r2SCAN+rVV10 gives the reaction O-H* + SiH3(NSi2H6) → O-SiH2(NSi2H6)* + H2 on amorphous SiO2 with 4.1 OH/nm² (1.45 nm² cell) (remark: this method missed its lab check on barriers; one patch of a glass that a learned potential made; the slab has a lower form) a barrier height measured from the adsorbed state of 1.39 eV and a transition-state energy referenced to the reactants at infinite separation of 0.70 eV.
rev-vdW-DF2//r2SCAN+rVV10 gives the reaction MoCl5 → MoCl5* (in which the surface's Si-Si bond parts) on Si(100)-2×1:H, with a single H on every dimer atom (1.18 nm² cell) (remark: r2SCAN+rVV10 missed its lab check on barriers; a spin crossing wasn't calculated; a structure isn't fully relaxed; other bonds change too) a barrier height measured from the adsorbed state of 1.01 eV and a transition-state energy referenced to the reactants at infinite separation of 0.30 eV.
rev-vdW-DF2//r2SCAN+rVV10 gives the reaction Si2H5* → SiH* + SiH4(g) (elimination from an adsorbed fragment; the group's SiH3 leaves with one of its own H atoms) at the two atoms of one dimer (Ge-Si2H5 and Ge-H) on otherwise H-terminated Ge(001)-(2×1) (2.56 nm² cell) (remark: not checked against measurements) an activation barrier relative to the start of the reaction pathway of 1.67 eV, an activation energy of the reverse reaction starting from the adsorbed products of 0.08 eV and an overall reaction barrier, maximum energy rise from any state to a subsequent state, including product desorption of 1.81 eV.
ωB97M-V//r2SCAN+rVV10 gives the ligand transfer F* + Sn(acac)2 → acac* + SnF(acac), which hands acac to a top Si atom (originally bonded to 3 N and 1 F) on β-Si3N4(0001) with 6.0 F and 6.0 NH per nm² (1.50 nm² cell) (remark: r2SCAN+rVV10 missed its lab check on barriers; a lower path may exist) a barrier height measured from the adsorbed state of 1.91 eV, an energy of the TS referenced to the separated reactants of 1.12 eV, an E_a,rev (from the adsorbed products) of 1.59 eV and an overall activation energy with desorption included, taken as the largest climb from any state to a later one of 1.91 eV.
r2SCAN+rVV10 gives the reaction GeH3* → GeH* + H2(g) (elimination from an adsorbed fragment; the group's H leaves with one of its own H atoms) at two bonded surface atoms (Ge-GeH3 and Ge-H) on otherwise H-covered Si(110) (1.25 nm² cell) (remark: not checked against measurements; a higher saddle may lie on the way; the saddle covers only part of the step; the surface rearranged as it relaxed) an activation energy barrier (E_a) of 1.75 eV and an activation energy of the reverse reaction starting from the adsorbed products of 0.29 eV.
r2SCAN+rVV10 gives the reaction GaH(g) + NH2* → NH(GaH2)* (insertion in a surface bond) at a surface Ga atom on H-passivated GaN(0001), except at the reaction site (H on three top atoms in four, a neighbouring Ga bears H, 1.05 nm² cell) (remark: not checked against measurements; the surface rearranged as it relaxed) a ΔE‡ (from the adsorbed state) of 2.63 eV, an apparent barrier referenced to separated reactants of -0.50 eV and a ΔE‡_rev of 1.77 eV.
r2SCAN+rVV10 predicts that the etch step *NH2 + *NH → *N + NH3(g) (NH3 forming from NH2 and a neighbouring NH; once the site has reacted with 3 HCl) on bare AlN(10-10) (0.93 nm² cell) (remark: not checked against measurements; the initial surface may have a lower form) has a forward activation energy of 3.17 eV and an E_a,rev (from the adsorbed products) of 0.33 eV.
r2SCAN+rVV10 gives the reaction Ru(EtCp)(NC4H4) → Ru(NC4H4)* + EtCp* (Ru(EtCp)(NC4H4) = (ethylcyclopentadienyl)(pyrrolyl)ruthenium) on hydroxylated monoclinic ZrO2(-111), with 4.5 bridging OH per nm² (1.33 nm² cell) (remark: this method missed its lab check on barriers) a barrier height measured from the adsorbed state of 3.02 eV and a transition-state energy referenced to the reactants at infinite separation of 1.35 eV.
r2SCAN+rVV10 predicts that the reaction Hf(NMe2)4 → Hf(NMe2)3* + NMe2* (Hf(NMe2)4 = tetrakis(dimethylamido)hafnium) on bare Mo(110) slab (1.12 nm² cell) (remark: this method missed its lab check on barriers; a higher saddle may lie on the way) has a barrier height measured from the adsorbed state of 0.52 eV and a transition-state energy referenced to the reactants at infinite separation of -3.20 eV.
ωB97M-V//r2SCAN+rVV10 gives the reaction PH3 → PH2* + H* (with the H going to the surface's O) on amorphous HfO2 with 6.7 OH per nm² (1.19 nm² cell) (remark: r2SCAN+rVV10 missed its lab check on barriers; one patch of a glass that a learned potential made; other bonds change too) a barrier height measured from the adsorbed state of 1.08 eV and a transition-state energy referenced to the reactants at infinite separation of 0.47 eV.
rev-vdW-DF2//r2SCAN+rVV10 gives the etch step *Al + *OH + HBr(g) → *Al-Br + H2O(g) (HBr turning OH into H2O) on amorphous Al2O3 with an OH coverage of 7.2 nm⁻² (1.11 nm² cell) (remark: not checked against measurements; a higher saddle may lie on the way; a lower path may exist; one patch of a glass that a learned potential made; other bonds change too; the saddle covers only a later part of the step; the surface is metastable, as it has a lower form) an E_a from the initial state of the path of 0.01 eV and an energy of the TS referenced to the separated reactants of -0.43 eV.
rev-vdW-DF2//r2SCAN+rVV10 predicts that the ligand transfer Cl* + HCOOH → HCOO* + HCl, which hands HCOO to a top Zn atom (originally bonded to 4 Cl) on (100) crystal face of the δ form of ZnCl2 (1.82 nm² cell) (remark: r2SCAN+rVV10 missed its lab check on barriers; a lower path may exist) has a barrier height measured from the adsorbed state of 1.09 eV, an energy of the TS referenced to the separated reactants of 0.73 eV, an E_a,rev (from the adsorbed products) of 0.71 eV and an overall activation energy with desorption included, taken as the largest climb from any state to a later one of 1.09 eV.
HSE06-D3(BJ)//r2SCAN+rVV10 predicts that the ligand transfer F* + BBr3 → Br* + BFBr2, which hands Br to the added Al atom (originally bonded to 5 F) on alpha-AlF3 (01-12) slab with one surplus AlF3 formula unit on the surface (1.92 nm² cell) (remark: r2SCAN+rVV10 missed its lab check on barriers; the barrier may be largely the molecule's release from another site) has a barrier height measured from the adsorbed state of 0.87 eV, an energy of the TS referenced to the separated reactants of 0.13 eV, an E_a,rev (from the adsorbed products) of 1.18 eV and an overall activation energy with desorption included, taken as the largest climb from any state to a later one of 0.87 eV.
r2SCAN+rVV10 gives the reaction C4H10O3P* → C4H10O2P* + O* at a full inhibitor layer of butylphosphonic acid (bound by BuPO3H2 → PC4H10O3* + H*; 3.8 per nm²) on clean C54-TiSi2(001) (1.57 nm² cell) (remark: this method missed its lab check on layers' densities and losses; a higher saddle may lie on the way; the slab has a lower form) a kinetic barrier of 1.76 eV.
r2SCAN+rVV10 gives the reaction phenol → OPh* + H* (by O-H scission) on bare W(110) slab (1.13 nm² cell) (remark: this method missed its lab check on barriers) a barrier height measured from the adsorbed state of 0.33 eV and a transition-state energy referenced to the reactants at infinite separation of -2.82 eV.
RPBE//r2SCAN+rVV10 gives the reaction O-H* + MoOF4 → O-MoOF3* + HF on TiN(111), with a full layer of O in the places of the next N, and H on one O in three (0.93 nm² cell) (remark: r2SCAN+rVV10 missed its lab check on barriers; crowded by its periodic images; the adsorbed molecule is an ion) a barrier height measured from the adsorbed state of 0.62 eV.